Calculations on the reaction CO* → C* + O* on Si-terminated tetragonal WSi2(112) precovered with 9.6 CO per nm² (1.24 nm² cell) with r2SCAN+rVV10//rev-vdW-DF2 (remark: the same calculation in rev-vdW-DF2 missed its lab check on clean surfaces' barriers; the layer has a lower arrangement that the search missed; the surface itself rearranges; the search may have missed a lower arrangement of the layer; may include a further rebuilding of the surface; the layer is metastable) yield a saddle-point energy with respect to the gaseous reactant of 0.28 eV and a ΔΔE_TS (covered − clean, each vs. gas phase) of 0.36 eV.
With ωB97X-D3(BJ), we obtain for the post-reaction complex of the silylation InF3 + SiH2Cl2 → In(SiHCl2)F2 + HF in the gas phase (singlet) a r_H–F (bond formed during the reaction) of 1.00 Å and a H-F MBO (bond formed on reaction) of 0.76.
Calculations on the band of the symmetric W-O stretch of O bonded to Mo and two W (mixed with the Mo-O stretch of O bonded to Mo and two W; one mode per cell) at the reacting site after the step MoO2Cl2 → MoO2Cl* + Cl* on bare W(110) surface (1.1 nm² cell) with PBEsol (remark: such values missed their lab check in r2SCAN+rVV10; the product may have lower forms) yield a harmonic vibrational wavenumber ν̃ of 444 1/cm.
Calculations on the gas-phase dissociative electron attachment e⁻ + Ti(OMe)4(OMe2) → Ti(OMe)4⁻ + Me2O with ωB97M-V//ωB97X-D3(BJ) (remark: not checked against measurements) yield a 0 K thermochemical limit for the reaction of -0.12 eV.
Calculations on yttrium grain-boundary diffusion along the CSL Σ5 (210)[001] symmetric tilt boundary in face-centred cubic rhodium with PBEsol (remark: the same calculation in r2SCAN missed its lab check) yield an energy of substitutional Y relative to the lowest-energy Y configuration there of 0.53 eV, an energy of the Y_Rh–V_Rh pair relative to the most stable Y state there of 0.00 eV and an excess energy of interstitial or interstitialcy Y over the most favorable Y state there of 1.61 eV.
With ωB97M-V without VV10//ωB97X-D3(BJ), we obtain for gaseous Co(NH2)(cod) (name: amido(1,5-cyclooctadiene)cobalt) (remark: not checked against measurements) an electronic contribution to the mean static polarizability of 19.4 Å3.
Calculations on an extra Ru atom in amorphous TeO2 (charge +4, Fermi level at mid-gap, mean over cells' lowest sites) with DD-PBE0 on r2SCAN geometries (remark: not checked against measurements; a learned potential made the glass) yield an incorporation energy relative to an isolated Ru atom of -3.88 eV.
Calculations on an O vacancy near the interface of orthorhombic HfO2(100) on amorphous SiO2 (0.7 Å into the orthorhombic HfO2 from interface 1) with r2SCAN (remark: one site in one model; shallow levels aren't counted; a lower state of another sort isn't counted) yield a q_stable at E_F = E_VBM of orthorhombic HfO2 of 2 e and a most stable charge state for E_F at the conduction band minimum of orthorhombic HfO2 of 0.00 e.
With B3LYP-D4/C-PCM, we obtain for the aqueous-phase intermediate in acid hydrolysis of the In-As bond of cluster In(OH)2(H2O)-AsH2 (InAs model) with H3O⁺ (2 further explicit waters, etchant at 1 mol/L, hydrolysis; at this point: with the bond whole and no new group other than water on the metal) an In–As_LG distance (LG: leaving group) of 2.639 Å.
Calculations on the reaction SiH3N(CH3)2* → N(CH3)2* + SiH3* on Co/Si-terminated CoSi(100) precovered with 3.2 Me-amd per nm² (1.56 nm² cell, Me-amd: N,N'-dimethylacetamidinate) with rev-vdW-DF2 (remark: this method missed its lab check on clean surfaces' barriers; the layer has a lower arrangement that the search missed; only an estimate, as no saddle converged; the clean surface's cell may differ in width) yield a ΔΔE_TS (covered − clean, each vs. gas phase) of 2.37 eV.
Calculations on Sc on Si's site next to interstitial H in 4H-SiC (P63mc) (4H polytype, charge 0, on the Si site with 4 C at 1.88 to 1.89 Å, atom: C with 1 H at 1.08 Å, 3 Si at 1.90 to 1.91 Å and 1 Sc at 2.16 Å, 1.1 Å from the defect) with r2SCAN yield a C Bader charge q (ground state) of -2.19 e and a Δq_Bader(C) relative to the pristine bulk of 0.54 e.
Calculations on the band of the symmetric N-H stretch of NH2 bonded to two Hf (one mode per cell) at the reacting site before the step N-H* + SiMe3(NMe2) → N-SiMe3* + HNMe2 on aminated monoclinic HfO2(001) covered with bridging NH2 (3.8 per nm²) and bridging OH (3.8 per nm²) (1.1 nm² cell) with r2SCAN+rVV10 (remark: not checked against measurements) yield an out-of-plane IR intensity per cell of 1.4 km/mol.
With LDA, we obtain for polar Pca2₁ Hf0.5Zr0.5O2 with cation-site fractions of 3.12% Ge and 3.12% Ce (stress-free, one quasi-random Hf15Zr15GeCeO64 cell, uniform polarization reversal with the polar and spacer layers swapping roles) (remark: not checked against measurements) a ΔE between final and initial polarization states, E_final − E_initial, with dopants kept on their original sites of 2.4 meV per formula unit and a spontaneous polarization P_s (half the switched charge along c) of 51.8 μC cm⁻².
With r2SCAN, we obtain for an O atom (bonded to 2 In and 1 Ga; 3.71 Å from the defect) at an O vacancy (charge 0; the missing O was bonded to 2 In and 1 Ga; nearest metals In at 1.9 Å, In at 2.1 Å, Ga at 2.2 Å, In at 3.6 Å and In at 3.6 Å) in amorphous indium-gallium oxide (2:1 In:Ga) (remark: such values missed their lab check; a learned potential made the glass; it may ionize in a larger cell) an oxygen-17 quadrupolar coupling C_Q of 4.23 MHz and an asymmetry parameter of the nuclear quadrupole interaction of 0.42.
Calculations on AlN (wurtzite), Y content 33.3% of cation sites ((0001) film at +3% biaxial strain, one quasi-random Al32Y16N48 cell, uniform polarization reversal through the layered hexagonal structure) with HSE06 on r2SCAN+rVV10 geometries yield a calculated E_g (at the transition state) of 2.50 eV.
Calculations on adsorbed CH3CH splitting into adsorbed CH3 and CH on the C54-TiSi2(131) slab (Si/Ti-terminated, axes a < b < c) with r2SCAN+rVV10//rev-vdW-DF2 (remark: not checked against measurements) yield a ΔE_r (each adsorbed species calculated separately) of 0.00 eV.
Calculations on an O atom (bonded to 2 Ga and 2 Zn; 3.16 Å from the defect) at interstitial H (charge -1; as a hydroxyl; nearest metals Ga at 2.5 Å, Zn at 2.6 Å, Zn at 2.7 Å, Ga at 2.7 Å and Ga at 3.6 Å) in amorphous Ga-Zn oxide (Ga:Zn = 1:1) with r2SCAN (remark: such values missed their lab check; a learned potential made the glass; metals trap two of the electrons; includes a lasting rearrangement of the glass; the sign means little, as η is near 1) yield an oxygen-17 quadrupolar coupling C_Q of -1.87 MHz and an asymmetry parameter of the nuclear quadrupole interaction of 0.95.
With PBEsol, we obtain for the band of the Si-H stretch of SiH bonded to three Si (3 modes per cell) beside the reacting site before the step SiHCl3(g) → SiHCl2* + Cl* (at two bonded surface atoms (bare Si and bare Si)) on otherwise H-covered Si(110) (1.3 nm² cell) (remark: not checked against measurements; rough, from few k-points) an infrared band strength per cell, summed over the two in-plane axes of 190 km/mol.
With r2SCAN+rVV10, we obtain for the reaction ZrCp(NMe2)3 → Zr(C5H5)(NMe2)2* + NMe2* (dissociative adsorption) on clean α-quartz SiO2(0001) with its dangling bonds closed by Si-O-Si linkages (1.44 nm² cell) a ΔZPE of adsorption prior to reaction of 0.01 eV.
Calculations on a surface N atom (bonded to 2 Si, and to Zr of the adsorbate; level with the adsorbate-free surface's top heavy atom; one of 2 alike) beside reacted ZrCl4 (split into Cl2Zr (on N and Si) and 2 × Cl (on Si)) on bare β-Si3N4(10-10) (coverage 0.76 per nm²) with r2SCAN on r2SCAN+rVV10 geometries (remark: other products may be lower) yield a ground-state q_Bader(N) of -2.02 e and an atoms-in-molecules (AIM) charge on N with the core vacancy present and its charge counted of -1.59 e.
With HSE06, we obtain for a rhenium dopant on an aluminum site in alpha-alumina (R-3c, no. 167) (net spin 1 μB at charge -1 and 0 μB at charge -2) (remark: such values missed their lab check) a photoluminescence linewidth at 0 K for recombination of a valence-band hole with the defect in charge state -2 of 0.68 eV.
Calculations on a surface Zn atom (bonded to 3 O, and to N of the adsorbate; 1.3 Å below the adsorbate-free surface's top heavy atom) beside intact adsorbed HNMe2 on hydroxylated (0001) surface of wurtzite ZnO with 5.6 bridging OH groups per nm² (coverage 0.92 per nm²) with r2SCAN on r2SCAN+rVV10 geometries (remark: the slab has an unscreened polarization field; a bond of the surface opens) yield a ground-state q_Bader(Zn) of 1.25 e and an atoms-in-molecules (AIM) charge on Zn with the core vacancy present and its charge counted of 1.84 e.
Calculations on an O atom (bonded to 4 Zn; 2.75 Å from the defect) at interstitial H (charge +1; as a hydroxyl; nearest metals Zn at 2.4 Å, Zn at 2.5 Å, Zn at 2.5 Å, In at 2.8 Å and Zn at 2.9 Å) in amorphous indium-zinc oxide (2:1 In:Zn) with HSE06 on r2SCAN geometries (remark: such values missed their lab check; a learned potential made the glass) yield an oxygen-17 quadrupolar coupling C_Q of -1.36 MHz.
Calculations on the reaction ZrBr4* + AlCl2* → AlBrCl2* + ZrBr3* on Al-terminated D023-ZrAl3(110) with optB88-vdW//rev-vdW-DF2 (remark: this method puts whole depositions too far uphill) yield a ΔE_r (each adsorbed species calculated separately) of 0.38 eV.